Simulation summary

Formula	Space group	System	Method	Calculated smallest direct gap [eV]
Ge₂STe	Cm, No. 8	(010)-oriented surface, 9.9 Å slab	HSE06@PBE	1.059